Simulation summary

crystal & symmetry & functional & remark & result \\
\hline
Ni2PtPd & P4/mmm & DFT-r2SCAN & without LO-TO splitting & highest phonon wavenumber at q = 0 (without LO–TO splitting) 233 cm⁻¹ \\
Sn2Pb2Te3Se & Cm, no. 8 & GLLB-SC & - & conduction-band effective mass 0.14 m₀ \\